Simulation summary

- Sr₂SCl₂ (R-3m): LMBJ mean electron effective mass 0.89 electron masses
- SrCuO₆I (P312): DFT (r2SCAN) mean electron effective mass 2.35 electron masses
- HfSiGe₂O₈ (Pmmm): AM05 mean electron effective mass 0.37 electron masses
- PbCdSSe (P3m1): DFT (r2SCAN) (remark: doubtful) mean electron effective mass 0.24 electron masses
- InAl2As2P (Pm): DFT (PBEsol) (remark: doubtful) mean electron effective mass 0.16 electron masses
- GaScInN₃ (Imm2): DFT (PBEsol) mean electron effective mass 0.16 electron masses
- CdIn₄P₄Se (R3m): mBEEF mean electron effective mass 0.08 electron masses
- KAg₂PSe₄ (I-42m): hybrid DFT (HSE06) mean electron effective mass 0.19 electron masses